Zn5S3SeTe (R3m), -1.5% biaxial strain in the (10-10) plane by r2SCAN (remark: without LO-TO splitting) => highest phonon wavenumber at q = 0 (without LO–TO splitting) 344 cm^-1
Mo2 S4 V1 (C2/m) by MACE-MPA-0 (machine-learned potential) (remark: not the ground state) => formation energy per atom -0.8 eV per atom